HfO4Zr (Pc, #7), H-F pair (H_i–F_O), 1Hf+2Zr-coordinated O site (mean 2.11 Å), net spin polarization 0 μB in the 0 charge state and 1 μB in the -1 charge state / HISS (remark: one charge is never the lowest (negative U); this method missed its lab check) / ε(0/-) − Ev: 5.80 eV / Ec − ε(0/-): 0.69 eV
amorphous In-Zn-O with In:Zn = 5:1, O atom (bonded to 1 In and 2 Zn; 3.14 Å from the defect) at an O vacancy with one H 3.4 Å away (charge -1; as H on metal; the missing O was bonded to 3 In and 1 Zn; the metals nearest to the vacant site are In at 1.7 Å, In at 2.0 Å, In at 2.4 Å, In at 2.5 Å and Zn at 3.7 Å) / LAK on r2SCAN geometries (remark: such values missed their lab check; a learned potential made the glass; the structure isn't a minimum in HSE06; it may ionize in a larger cell; metals trap two of the electrons, and in HSE06 such forms are almost never as stable as charge +1) / ¹⁷O quadrupolar coupling constant C_Q: 3.64 MHz
the reaction SiCl4* → SiCl3* + Cl* on Si-terminated tetragonal MoSi2(112) precovered with 14.5 F per nm², 1.24 nm² cell / harmonic transition-state theory on rev-vdW-DF2 (remark: this method missed its lab check on clean surfaces' barriers; the surface itself rearranges; the layer has a lower arrangement that the search missed; the saddle has no imaginary mode on a rigid slab; may include a further rebuilding of the surface; the saddle is mainly another motion than the bond's breaking; may be too fast, as any rise to the separated fragments isn't counted) / log10 k_fwd (s⁻¹) at 200 °C: -22.6 / log10 k_fwd (s⁻¹) at 300 °C: -16.7 / log10 k_fwd (s⁻¹) at 400 °C: -12.5
Al4AsSb3 (P-43m, #215), Sr-for-Al substitution, chemically ordered alloy / DD-RSH-CAM (remark: this method missed its lab check) / maximum stable charge state, q_max: 0.00 e / q_min (lowest stable charge state): -1 e
amorphous In-Ga oxide (In:Ga = 1:1), O atom (of a hydroxyl; neighbours Ga at 2.03 Å (which has 5 O), Ga at 2.10 Å (5 O), In at 2.31 Å (6 O); H at 0.971 Å; 0.97 Å from the defect) at interstitial H (charge +1; as a hydroxyl; nearest metals Ga at 2.5 Å, In at 2.6 Å, Ga at 2.6 Å, Ga at 2.7 Å and In at 2.8 Å), 1 eV broadening, energy scale calibrated to ZnO's measured peak / LAK with a full core hole on r2SCAN geometries (remark: not checked against measurements; a learned potential made the glass; includes a lasting rearrangement of the glass) / O K-edge XAS peak cross-section (1st of 3 peaks): 1.50 Mb / σ_abs at O K-edge peak 2 of 3: 0.73 Mb / O K-edge absorption cross section at the 3rd of 3 peaks: 0.74 Mb
BN (F-43m), C on B's site next to a vacancy of B, charge 0, spin 1, about Cs symmetry, nucleus: B with 4 N at 1.51 to 1.58 Å, 3.04 Å from the atom with the most spin, mean of 2 alike / r2SCAN on HSE06 geometries / ¹¹B quadrupolar coupling constant CQ: -0.50 MHz / spin-up minus spin-down electron count in the atom's Voronoi cell: -0.009 electrons
AlSb, Mo-for-Al substitution, charge state +1, 2 unpaired electrons, free-carrier scattering neglected, defect concentration 1 × 10²⁰ cm⁻³ / r2SCAN + T-matrix and Boltzmann transport (remark: this method missed its lab check on dopants that give free carriers; leaves out scattering by the defect's spin or reorientation) / mode-averaged phonon scattering rate at 0.5 THz due solely to defect-induced mass disorder: 0.023 ns⁻¹ / mode-averaged phonon scattering rate at 1 THz due solely to defect-induced mass disorder: 0.58 ns⁻¹ / mode-averaged phonon scattering rate at 1.5 THz due solely to defect-induced mass disorder: 11 ns⁻¹ / mode-averaged phonon scattering rate at 2 THz due solely to defect-induced mass disorder: 24 ns⁻¹ / mode-averaged phonon scattering rate at 3 THz due solely to defect-induced mass disorder: 12 ns⁻¹
alpha-quartz SiO2 (P3221), Hf on Si's site next to Hf on Si's site, charge +1, spin 1/2, about C1 symmetry, nucleus: O with 1 Si at 1.62 Å and 1 Hf at 1.93 Å, 2.47 Å from the atom with the most spin / PBEsol on HSE06 geometries / a_iso(¹⁷O): -16.9 MHz / ¹⁷O dipolar hyperfine coupling T (A∥ = a_iso + 2T): -20.5 MHz / oxygen-17 quadrupole coupling constant (QCC): -2.18 MHz / spin-up minus spin-down electron count in the atom's Voronoi cell: 0.127 electrons